Calculated properties

With rSCAN, we obtain for rhombohedral TiVO3 (R-3, rhombohedral) (+2% isotropic strain within the (0001) plane) (remark: not the ground state) a total magnetic moment per atom of 0.6 μ_B/atom.

Calculations on BiNiO3 (R3c) (+0.5% biaxial strain in the (0001) plane) with PBEsol yield an atomic volume of 11 Å³/atom.

With PBEsol, we obtain for Ru3NiSi4 (Pm) a near-Fermi-level density of states (DOS, window half-width ≈ 0.2 eV) of 0.423 states/eV per atom.

Calculations on tetragonal In2AsN (P-4m2, tetragonal) (-3% isotropic strain within the (001) plane) with r2SCAN yield a perpendicular strain ε⊥ along the (001) normal of 3.944 %.

Calculations on trigonal TiHf2S6 (P-3m1, trigonal) with PBE+D3(BJ) yield a theoretical Eg (direct) of 0.405 eV.

Calculations on orthorhombic lead zirconate (Amm2, orthorhombic) with AM05 (remark: doubtful: it includes the strain energy of another functional's geometry) yield a formation enthalpy of -2.5 eV atom⁻¹.

Calculations on tetragonal Cd3STe2 (I-4m2, tetragonal) (-1% isotropic strain within the (100) plane) with PBE yield a theoretical Eg (direct) of 0.501 eV.

Calculations on orthorhombic ordered Sn0.5Ge0.5O2 (Pmn2_1, orthorhombic) (-2.4% isotropic strain within the (001) plane) with GW (G0W0 from PBEsol) yield a theoretical Eg (direct) of 2.563 eV.

With PBEsol, we obtain for monoclinic Co2PtNiSi4 (Pm, monoclinic) (-1% isotropic strain within the (010) plane) an atomic volume of 12 Å³/atom.

Calculations on orthorhombic Ru3Co5 (Pmm2, orthorhombic) (-3% isotropic strain within the (010) plane) with LDA yield a theoretical band gap of 0.0 eV.

With PBE, we obtain for HfZrSn2S8 (C2/m) (+1% uniaxial strain along [010]) a ΔE vs. the undeformed cell of 0.419 meV/atom and a longitudinal stress in uniaxial tension (+) or compression (−) of 0.592 GPa.

With MACE-MPA-0+D3(BJ) (machine-learned potential), we obtain for trigonal ordered MoS0.5SeTe0.5 (P3m1, trigonal) (-1.6% isotropic strain within the (0001) plane) (remark: without LO-TO splitting) a highest optical phonon frequency at Γ of 424 cm⁻¹.

Calculations on Ga5NSb4 (P4/mmm) with PET-OMAD-S (machine-learned potential) yield a lowest zone-centre optic mode frequency (negative when imaginary) of -194.1 cm⁻¹.

With PBE, we obtain for cubic aluminum nitride (F-43m, cubic) (+1.6% (001) biaxial strain, out-of-plane dimension fixed) a lowest zone-centre optic mode frequency (negative when imaginary) of 602.4 cm⁻¹ and an ε∞ (isotropic average) of 4.728. In the lab, unstrained AlN (zinc blende, F-43m) shows an electronic permittivity of 4.2.

With LDA, we obtain for cubic ordered Ge2.5Si0.5N4 (F-43m, cubic) (+3% isotropic strain within the (111) plane) a theoretical band gap of 1.2 eV.

With PBE+D3(BJ), we obtain for monoclinic ordered In1.5Al0.5BP3 (Cm, monoclinic) a harmonic mean of the directional hole effective masses of 0.218 mₑ.